Simulation summary

Formula	Symmetry	System	Functional	Calculated energy band gap [eV]
tetragonal Hf$_{2}$GeSiSe$_{2}$	P$\bar{4}$m2	on the lattice of Hf2GeSiTe2	HSE06 hybrid DFT	0.00